{"formula": "scandium bismuth selenide Sc2BiSe", "sg": "R-3m, #166", "xc": "vdW-DF-cx", "computed bandgap energy [eV]": 0.0}